{"compound": "MgSe3Zn2", "space_group": "Cc, monoclinic", "method": "HSE06", "least vertical distance from the electrons' band to the next, near its edge, in HSE06, up to 5 eV [eV]": 1.21}
{"compound": "CrLu3Mg2S8", "space_group": "R-3m, rhombohedral", "method": "r²SCAN", "formation energy [eV/atom]": -1.89}
{"compound": "GaSY2", "space_group": "Cmcm, orthorhombic", "method": "Boltzmann equation in r2SCAN", "share of the lattice thermal conductivity that is tunnelling between modes at 300 K by the Boltzmann equation in r2SCAN [%]": 1.20, "mean width of the phonons, as a share of their frequency, at 300 K by the Boltzmann equation in r2SCAN [%]": 1.32}
{"compound": "Mn3O6Te", "space_group": "R-3, rhombohedral", "method": "HSE06", "formation energy [eV/atom]": -1.66}
{"compound": "AgZnGaS3", "space_group": "Cm", "method": "AMSET without the carriers' screening of phonons (r2SCAN's bands fitted to HSE06's, with spin-orbit coupling)", "mobility of holes at 300 K by AMSET [cm²/(V s)]": 20, "peak power factor with holes at 300 K by AMSET [μW/(cm K²)]": 5.82, "Seebeck coefficient with 10¹⁹ holes per cm³ at 300 K by AMSET [μV/K]": 378, "mobility of holes at 300 K by AMSET along the second-best axis [cm²/(V s)]": 8, "rate at which polar phonons scatter holes in the pure crystal at 300 K [per ps]": 76.8, "share of polar phonons in the pure crystal's scattering of holes at 300 K [%]": 88}
{"compound": "AgGaSTe(11-1) surface", "space_group": "Cc, monoclinic", "method": "r2SCAN+rVV10", "surface energy [J/m2]": 0.48}
{"compound": "NaEr4Ge4", "space_group": "Pnma", "system": "(120) surface", "method": "r²SCAN", "work function [eV]": 3.31}
{"compound": "langasite-type Ba3Ga3O14Si2Ta", "method": "r²SCAN", "lattice thermal conductivity along a at 300 K by the Boltzmann equation in r2SCAN [W/(m K)]": 2.53, "lattice thermal conductivity along b at 300 K by the Boltzmann equation in r2SCAN [W/(m K)]": 2.53, "lattice thermal conductivity along c at 300 K by the Boltzmann equation in r2SCAN [W/(m K)]": 3.70, "free path beyond which half of the heat is carried at 300 K by the Boltzmann equation in r2SCAN [nm]": 47.2, "mean lattice thermal conductivity with one isotope of each element at 300 K by the Boltzmann equation in r2SCAN [W/(m K)]": 2.94, "share of the heat-carrying phonons' scattering that is by four-phonon collisions at 300 K by the Boltzmann equation in r2SCAN [%]": 6.7}
{"compound": "O3Ru", "space_group": "P6322, hexagonal", "method": "r²SCAN", "density [g/cm³]": 5.91, "energy above competing phases [meV/atom]": 77, "cohesive energy [eV/atom]": 4.51, "states at Fermi level [per eV per atom]": 0.33}
{"compound": "AsBaPd2Sn", "space_group": "I4/mmm, tetragonal", "method": "r²SCAN", "density [g/cm³]": 8.00, "energy above competing phases [meV/atom]": 26, "cohesive energy [eV/atom]": 4.08, "states at Fermi level [per eV per atom]": 0.36}
{"compound": "scheelite-type NaO4Tc", "method": "r²SCAN", "volume [Å³/atom]": 13.7}
{"compound": "ScNbN2", "space_group": "P63/mmc", "method": "HSE06", "calculated least direct gap [eV]": 0.42, "calculated band gap with spin-orbit coupling [eV]": 0.37}